Calculated properties

alpha-quartz SiO2, vanadium replacing Si, charge 0, spin 1/2, about C2 symmetry, nucleus: O with 2 Si at 1.61 to 1.62 Å, 3.55 Å from the atom with the most spin, mean of 2 alike by DD-PBE0 on HSE06 geometries -> ¹⁷O Fermi contact term -0.65 MHz, anisotropic ¹⁷O hyperfine coupling constant b (A∥ = a + 2b) -0.28 MHz, electric quadrupole interaction constant eQV_zz/h of O-17 -5.56 MHz, integrated spin magnetization in the atom's Voronoi volume 0.000 electrons
monoclinic HfO2 (P2_1/c), Fe_Hf center, charge -1, spin 5/2, about C1 symmetry, nucleus: O with 3 Hf at 2.11 to 2.19 Å and 1 Fe at 2.30 Å, 2.3 Å from the atom with the most spin by DD-PBE0 on HSE06 geometries -> ¹⁷O Fermi contact term -6.77 MHz, anisotropic ¹⁷O hyperfine coupling constant b (A∥ = a + 2b) -1.90 MHz, electric quadrupole interaction constant eQV_zz/h of O-17 -1.09 MHz, integrated spin magnetization in the atom's Voronoi volume 0.047 electrons
α-Al2O3 (R-3c), interstitial O next to interstitial O, charge +2, spin 1, about C1 symmetry, nucleus: O with 3 Al at 1.86 to 2.16 Å and 1 O at 2.07 Å, with the most spin by HSE06 hybrid DFT -> ¹⁷O Fermi contact term -26.8 MHz, anisotropic ¹⁷O hyperfine coupling constant b (A∥ = a + 2b) -53.6 MHz, electric quadrupole interaction constant eQV_zz/h of O-17 -10.4 MHz, ηQ 0.37, integrated spin magnetization in the atom's Voronoi volume 0.671 electrons, s-projected spin magnetization within the atom's PAW sphere 0.011 electrons